DFT results

amorphous ternary oxide containing gallium and zinc in a mole ratio of 2 to 1, Zn atom (neighbours O at 1.90, 1.90 and 1.94 Å; nearest metal Zn at 2.97 Å; 2.58 Å from the defect) at an O vacancy (charge +2; the missing O was bonded to 2 Ga and 1 Zn; nearest metals Zn at 2.6 Å, Ga at 2.9 Å, Ga at 3.0 Å, Ga at 3.1 Å and Ga at 3.2 Å); r²SCAN ΔSCF (remark: not checked against measurements; a learned potential made the glass; without the cell's charged background, about 0.2 eV higher per unit of positive charge); core-level Zn 2p binding-energy shift (relative to its element's mean in the defect-free film) 0.50 eV
InGaZnO$_{4}$ (amorphous, low density, 5.53 g/cm³), Zn atom (neighbours O at 1.92, 1.96, 1.98 and 2.02 Å; nearest metal Zn at 2.95 Å), defect-free, quenched sample 6; LAK ΔSCF on r²SCAN geometries (remark: not checked against measurements; a learned potential made the glass); core-level Zn 2p binding-energy shift (relative to its element's mean in the defect-free film) 0.29 eV
amorphous In-Zn oxide (In:Zn = 1:3), Zn atom (with a share of the trapped electrons; neighbours O at 1.99, 2.04 and 2.05 Å; nearest metal Zn at 2.37 Å; 2.03 Å from the defect) at interstitial H (charge -1; as a hydroxyl; nearest metals Zn at 2.0 Å, Zn at 2.2 Å, Zn at 2.6 Å, In at 2.6 Å and Zn at 2.7 Å); LAK ΔSCF on r²SCAN geometries (remark: not checked against measurements; a learned potential made the glass; it may ionize in a larger cell; metals trap two of the electrons, and in HSE06 such forms are almost never as stable as charge +1; without the cell's charged background, about 0.2 eV higher per unit of positive charge); core-level Zn 2p binding-energy shift (relative to its element's mean in the defect-free film) -0.51 eV
amorphous In-Zn oxide (In:Zn = 1:2), metal atom (of those within 4 Å) whose 1s level changes most at interstitial H (charge +1); LAK ΔSCF on r²SCAN geometries (remark: not checked against measurements; a learned potential made the glass; without the cell's charged background, about 0.2 eV higher per unit of positive charge; some sites aren't minima in HSE06; some sites include a lasting rearrangement of the glass); core-level Zn 2p binding-energy shift (relative to its element's mean in the defect-free film, mean over 4 sites where that is Zn) 0.38 eV; core-level Zn 2p binding-energy shift (relative to its element's mean in the defect-free film, lowest of 4 sites where that is Zn) -0.05 eV; core-level Zn 2p binding-energy shift (relative to its element's mean in the defect-free film, highest of 4 sites where that is Zn) 0.54 eV
amorphous In-Ga-Zn oxide (In:Ga:Zn = 3:1:1), Zn atom (neighbours O at 1.88, 1.93 and 2.00 Å; nearest metal In at 3.00 Å; 2.36 Å from the defect) at an O vacancy (charge +2; the missing O was bonded to 2 In and 2 Zn; nearest metals In at 2.2 Å, In at 2.3 Å, Zn at 2.4 Å, Zn at 2.8 Å and Zn at 3.0 Å); HSE06 ΔSCF on r²SCAN geometries (remark: not checked against measurements; a learned potential made the glass; without the cell's charged background, about 0.2 eV higher per unit of positive charge); core-level Zn 2p binding-energy shift (relative to its element's mean in the defect-free film) 0.55 eV
wurtzite zinc monoxide, complex formed by a vacancy on the Zn sublattice and a substitutional F impurity at the O site, charge -1, atom: Zn with 3 O at 1.93 to 1.95 Å and 1 F at 2.04 Å, 2.0 Å from the defect; r²SCAN ΔSCF (remark: such values missed their lab check, which had only other elements); core-level Zn 2p binding-energy shift (relative to the perfect crystal) 0.17 eV; initial-state part of the Zn 2p shift (relative to the perfect crystal) 0.04 eV; final-state (screening) part of the Zn 2p shift (relative to the perfect crystal) 0.13 eV
amorphous indium gallium zinc oxide with an atomic ratio of In:Ga:Zn = 4:1:1, Zn atom (neighbours O at 1.93, 1.95, 2.18 and 2.19 Å; H at 1.90 Å; nearest metal In at 2.76 Å; 1.9 Å from the defect) at an O vacancy holding two H (charge +2; as one H on metal and a hydroxyl; the missing O was bonded to 3 In and 1 Zn; nearest metals Zn at 1.9 Å, In at 2.1 Å, In at 2.2 Å, In at 2.4 Å and In at 3.6 Å); r²SCAN ΔSCF (remark: not checked against measurements; a learned potential made the glass; without the cell's charged background, about 0.2 eV higher per unit of positive charge); core-level Zn 2p binding-energy shift (relative to its element's mean in the defect-free film) 0.62 eV
amorphous indium gallium zinc oxide with an atomic ratio of In:Ga:Zn = 3:2:1, Zn atom (neighbours O at 1.98, 2.06, 2.09 and 2.19 Å; H at 1.81 Å; nearest metal In at 3.15 Å; 1.81 Å from the defect) at interstitial H (charge -1; as H on metal; nearest metals Zn at 1.8 Å, In at 1.9 Å, Ga at 2.9 Å, Zn at 3.1 Å and In at 3.1 Å); LAK ΔSCF on r²SCAN geometries (remark: not checked against measurements; a learned potential made the glass; usually not the lowest form at this charge; without the cell's charged background, about 0.2 eV higher per unit of positive charge); core-level Zn 2p binding-energy shift (relative to its element's mean in the defect-free film) -0.15 eV
amorphous In-Ga-Zn oxide (In:Ga:Zn = 1:3:2), Zn atom (neighbours O at 1.94, 1.95, 1.95 and 2.06 Å; nearest metal Ga at 3.10 Å; 2.58 Å from the defect) at interstitial H (charge +1; as a hydroxyl; nearest metals Zn at 2.5 Å, In at 2.5 Å, Ga at 2.5 Å, Zn at 2.6 Å and In at 2.7 Å); r²SCAN ΔSCF (remark: not checked against measurements; a learned potential made the glass; without the cell's charged background, about 0.2 eV higher per unit of positive charge); core-level Zn 2p binding-energy shift (relative to its element's mean in the defect-free film) 0.17 eV
amorphous indium gallium zinc oxide with an atomic ratio of In:Ga:Zn = 2:1:3, Zn atom (neighbours O at 1.96, 1.97, 1.97 and 1.98 Å; nearest metal Zn at 2.72 Å), defect-free, quenched sample 1; HSE06 ΔSCF on r²SCAN geometries (remark: not checked against measurements; a learned potential made the glass); core-level Zn 2p binding-energy shift (relative to its element's mean in the defect-free film) 0.13 eV
wurtzite AlN (P63mc), Zn on Al's site next to a vacancy of N, charge 0, atom: Zn with 3 N at 2.02 Å, part of the defect; PBEsol ΔSCF on r²SCAN geometries (remark: such values missed their lab check, which had only other elements); core-level Zn 2p binding-energy shift (relative to Zn on Al's site at charge -1) 0.94 eV
amorphous ternary oxide containing gallium and zinc in a mole ratio of 1 to 5, Zn atom (with a share of the trapped electrons; neighbours O at 1.95, 1.97 and 2.16 Å; nearest metal Zn at 2.55 Å; 1.59 Å from the defect) at an O vacancy (charge 0; the missing O was bonded to 4 Zn; nearest metals Zn at 1.6 Å, Zn at 1.7 Å, Zn at 1.7 Å, Zn at 1.9 Å and Zn at 3.7 Å); LAK ΔSCF on r²SCAN geometries (remark: not checked against measurements; a learned potential made the glass); core-level Zn 2p binding-energy shift (relative to its element's mean in the defect-free film) 0.30 eV
amorphous HfO2 on amorphous InGa3Zn2O8, Zn atom (bonded to 2 O at 1.91 to 1.98 Å and 1 In at 2.76 Å; 1.6 Å from the defect's centre; 3.3 Å into the amorphous InGa3Zn2O8 from the interface) at an O vacancy (charge 0; 2.5 Å into the amorphous InGa3Zn2O8 from the interface) in a stack; HSE06 ΔSCF (remark: atoms' shifts narrowly missed their lab check; one small model of the interface); core-level Zn 2p binding-energy shift (relative to the mean line inside the amorphous InGa3Zn2O8 without the defect) 0.22 eV
amorphous indium gallium zinc oxide with an atomic ratio of In:Ga:Zn = 1:1:4, Zn atom (with a share of the trapped electrons; neighbours O at 1.87, 2.00 and 2.49 Å; nearest metal Zn at 2.48 Å; 1.58 Å from the defect) at an O vacancy holding one H (charge -1; as H on metal; the missing O was bonded to 1 In, 1 Ga and 2 Zn; nearest metals Zn at 1.6 Å, In at 1.6 Å, Zn at 2.1 Å, Zn at 2.4 Å and Ga at 2.9 Å); r²SCAN ΔSCF (remark: not checked against measurements; a learned potential made the glass; it may ionize in a larger cell; metals trap two of the electrons, and in HSE06 such forms are almost never as stable as charge +1; without the cell's charged background, about 0.2 eV higher per unit of positive charge); core-level Zn 2p binding-energy shift (relative to its element's mean in the defect-free film) 0.07 eV
amorphous indium gallium zinc oxide with an atomic ratio of In:Ga:Zn = 4:2:3, Zn atom (neighbours O at 1.87, 1.96, 1.99 and 2.13 Å; nearest metal Zn at 3.12 Å), defect-free, quenched sample 6; r²SCAN ΔSCF (remark: not checked against measurements; a learned potential made the glass); core-level Zn 2p binding-energy shift (relative to its element's mean in the defect-free film) 0.24 eV
amorphous indium gallium zinc oxide with an atomic ratio of In:Ga:Zn = 1:3:6, Zn atom (neighbours O at 1.86, 1.87 and 1.92 Å; nearest metal Zn at 2.96 Å; 2.77 Å from the defect) at interstitial H (charge +1; as a hydroxyl; nearest metals Zn at 2.4 Å, Ga at 2.5 Å, Zn at 2.6 Å, Zn at 2.8 Å and Zn at 2.9 Å); LAK ΔSCF on r²SCAN geometries (remark: not checked against measurements; a learned potential made the glass; without the cell's charged background, about 0.2 eV higher per unit of positive charge); core-level Zn 2p binding-energy shift (relative to its element's mean in the defect-free film) 0.46 eV
amorphous HfO2 on amorphous InGaZnO4, Zn atom (bonded to 3 O at 1.84 to 2.00 Å; 0.5 Å into the amorphous InGaZnO4 from the interface) in a stack; HSE06 ΔSCF (remark: atoms' shifts narrowly missed their lab check; one small model of the interface); core-level Zn 2p binding-energy shift (relative to the mean line inside the amorphous InGaZnO4) -0.43 eV
amorphous ternary oxide containing indium and zinc in a mole ratio of 1 to 1, Zn atom (neighbours O at 1.97, 2.00 and 2.07 Å; H at 1.65 Å; nearest metal Zn at 2.67 Å; 1.65 Å from the defect) at interstitial H (charge -1; as H on metal; nearest metals Zn at 1.6 Å, In at 1.9 Å, Zn at 2.4 Å, Zn at 2.7 Å and In at 2.8 Å); r²SCAN ΔSCF (remark: not checked against measurements; a learned potential made the glass; usually not the lowest form at this charge; without the cell's charged background, about 0.2 eV higher per unit of positive charge); core-level Zn 2p binding-energy shift (relative to its element's mean in the defect-free film) 0.23 eV
amorphous indium gallium zinc oxide with an atomic ratio of In:Ga:Zn = 1:1:2, Zn atom (neighbours O at 1.82, 1.89 and 1.95 Å; nearest metal Zn at 2.68 Å; 3.0 Å from the defect) at an O vacancy (charge +2; the missing O was bonded to 2 In and 2 Zn; nearest metals Zn at 2.0 Å, In at 2.4 Å, In at 2.4 Å, Zn at 3.0 Å and Ga at 3.4 Å); HSE06 ΔSCF on r²SCAN geometries (remark: not checked against measurements; a learned potential made the glass; includes a lasting rearrangement of the glass; without the cell's charged background, about 0.2 eV higher per unit of positive charge); core-level Zn 2p binding-energy shift (relative to its element's mean in the defect-free film) 0.66 eV
amorphous indium gallium zinc oxide with an atomic ratio of In:Ga:Zn = 1:4:1, Zn atom (with a share of the trapped electrons; neighbours O at 1.99, 2.05, 2.15 and 2.20 Å; nearest metal Ga at 2.40 Å; 3.17 Å from the defect) at an O vacancy holding one H (charge -1; as H on metal; the missing O was bonded to 3 Ga; nearest metals Ga at 1.8 Å, Ga at 2.2 Å, Ga at 2.4 Å, Ga at 2.8 Å and Zn at 3.2 Å); LAK ΔSCF on r²SCAN geometries (remark: not checked against measurements; a learned potential made the glass; it may ionize in a larger cell; metals trap two of the electrons, and in HSE06 such forms are almost never as stable as charge +1; without the cell's charged background, about 0.2 eV higher per unit of positive charge); core-level Zn 2p binding-energy shift (relative to its element's mean in the defect-free film) -0.57 eV
amorphous indium gallium zinc oxide with an atomic ratio of In:Ga:Zn = 1:2:1, Zn atom (neighbours O at 1.90 and 1.90 Å; H at 1.61 Å; nearest metal Zn at 2.89 Å; 1.61 Å from the defect) at an O vacancy holding two H (charge 0; as two H on metals; the missing O was bonded to 1 Ga and 3 Zn; nearest metals Zn at 1.7 Å, Zn at 1.9 Å, Zn at 1.9 Å, Ga at 2.4 Å and In at 3.5 Å); r²SCAN ΔSCF (remark: not checked against measurements; a learned potential made the glass; includes a lasting rearrangement of the glass); core-level Zn 2p binding-energy shift (relative to its element's mean in the defect-free film) 0.45 eV
amorphous indium gallium zinc oxide with an atomic ratio of In:Ga:Zn = 2:1:1, Zn atom (neighbours O at 1.93, 1.94, 1.95 and 1.99 Å; nearest metal Zn at 2.73 Å), defect-free, quenched sample 1; HSE06 ΔSCF on r²SCAN geometries (remark: not checked against measurements; a learned potential made the glass); core-level Zn 2p binding-energy shift (relative to its element's mean in the defect-free film) -0.35 eV
amorphous ternary oxide containing indium and zinc in a mole ratio of 1 to 5, Zn atom (with a share of the trapped electrons; neighbours O at 2.04, 2.05 and 2.08 Å; nearest metal Zn at 2.70 Å; 1.51 Å from the defect) at an O vacancy (charge 0; the missing O was bonded to 4 Zn; nearest metals Zn at 1.5 Å, Zn at 1.8 Å, Zn at 2.0 Å, Zn at 2.4 Å and Zn at 3.2 Å); HSE06 ΔSCF on r²SCAN geometries (remark: not checked against measurements; a learned potential made the glass); core-level Zn 2p binding-energy shift (relative to its element's mean in the defect-free film) 0.08 eV
amorphous indium gallium zinc oxide with an atomic ratio of In:Ga:Zn = 5:1:6, Zn atom (neighbours O at 1.94, 1.99 and 2.14 Å; H at 1.58 Å; nearest metal Zn at 2.77 Å; 1.58 Å from the defect) at an O vacancy holding one H (charge -1; as H on metal; the missing O was bonded to 2 In and 2 Zn; nearest metals Zn at 1.8 Å, In at 2.0 Å, Zn at 2.3 Å, In at 2.7 Å and In at 3.7 Å); r²SCAN ΔSCF (remark: not checked against measurements; a learned potential made the glass; it may ionize in a larger cell; metals trap two of the electrons, and in HSE06 such forms are almost never as stable as charge +1; without the cell's charged background, about 0.2 eV higher per unit of positive charge); core-level Zn 2p binding-energy shift (relative to its element's mean in the defect-free film) 0.08 eV
amorphous Al$_{2}$O$_{3}$ film on amorphous InGaZn$_{4}$O$_{7}$, Zn atom (bonded to 4 O at 1.94 to 2.05 Å; 2.8 Å into the amorphous InGaZn4O7 from the interface) in a stack; PBEsol ΔSCF on HSE06 geometries (remark: atoms' shifts narrowly missed their lab check; one small model of the interface); core-level Zn 2p binding-energy shift (relative to the mean line inside the amorphous InGaZn4O7) 0.46 eV; initial-state part of the Zn 2p shift (relative to the mean line inside the amorphous InGaZn4O7) 0.41 eV; final-state (screening) part of the Zn 2p shift (relative to the mean line inside the amorphous InGaZn4O7) 0.05 eV
amorphous ternary oxide containing gallium and zinc in a mole ratio of 1 to 2, random atom, defect-free; LAK ΔSCF on r²SCAN geometries (remark: not checked against measurements; a learned potential made the glass); core-level Zn 2p binding-energy shift (relative to its element's mean in the defect-free film, lowest of 4 sites) -0.08 eV; core-level Zn 2p binding-energy shift (relative to its element's mean in the defect-free film, highest of 4 sites) 0.33 eV; scatter (1σ) of the core-level Zn 2p binding-energy shift (over 4 sites) 0.17 eV
amorphous indium gallium zinc oxide with an atomic ratio of In:Ga:Zn = 2:2:1, Zn atom (neighbours O at 1.92, 1.93 and 2.05 Å; H at 1.64 Å; nearest metal In at 3.03 Å; 1.64 Å from the defect) at interstitial H (charge -1; as H on metal; nearest metals Zn at 1.6 Å, In at 1.9 Å, In at 3.0 Å, Zn at 3.3 Å and Zn at 3.3 Å); HSE06 ΔSCF on r²SCAN geometries (remark: not checked against measurements; a learned potential made the glass; usually not the lowest form at this charge; includes a lasting rearrangement of the glass; without the cell's charged background, about 0.2 eV higher per unit of positive charge); core-level Zn 2p binding-energy shift (relative to its element's mean in the defect-free film) -0.16 eV
amorphous In-Ga-Zn oxide (In:Ga:Zn = 3:1:2), Zn atom (neighbours O at 1.92, 1.98, 2.01 and 2.03 Å; nearest metal Ga at 3.00 Å; 2.03 Å from the defect) at an O vacancy (charge +2; the missing O was bonded to 2 In and 1 Zn; nearest metals Zn at 2.0 Å, In at 2.3 Å, In at 2.6 Å, Ga at 3.2 Å and Zn at 3.3 Å); r²SCAN ΔSCF (remark: not checked against measurements; a learned potential made the glass; without the cell's charged background, about 0.2 eV higher per unit of positive charge); core-level Zn 2p binding-energy shift (relative to its element's mean in the defect-free film) 0.54 eV
amorphous Al$_{2}$O$_{3}$ film on amorphous InGa$_{3}$Zn$_{2}$O$_{8}$, Zn atom (bonded to 3 O at 1.92 to 2.12 Å and 1 Cl at 2.36 Å; bonded to the added Cl; 0.2 Å into the amorphous InGa3Zn2O8 from the interface) at an O vacancy with added Cl (charge +1; 0.8 Å into the amorphous InGa3Zn2O8 from the interface) in a stack; PBEsol ΔSCF on HSE06 geometries (remark: atoms' shifts narrowly missed their lab check; one small model of the interface); core-level Zn 2p binding-energy shift (relative to the mean line inside the amorphous InGa3Zn2O8 without the defect) 1.20 eV; initial-state part of the Zn 2p shift (relative to the mean line inside the amorphous InGa3Zn2O8 without the defect) 1.24 eV; final-state (screening) part of the Zn 2p shift (relative to the mean line inside the amorphous InGa3Zn2O8 without the defect) -0.04 eV
amorphous indium gallium zinc oxide with an atomic ratio of In:Ga:Zn = 5:1:3, Zn atom (neighbours O at 1.93, 1.97, 2.01 and 2.02 Å; nearest metal In at 3.05 Å; 2.17 Å from the defect) at interstitial H (charge +1; as a hydroxyl; nearest metals Zn at 2.2 Å, Ga at 2.5 Å, In at 2.7 Å, In at 2.7 Å and In at 2.7 Å); r²SCAN ΔSCF (remark: not checked against measurements; a learned potential made the glass; the structure isn't a minimum in HSE06; without the cell's charged background, about 0.2 eV higher per unit of positive charge); core-level Zn 2p binding-energy shift (relative to its element's mean in the defect-free film) 0.29 eV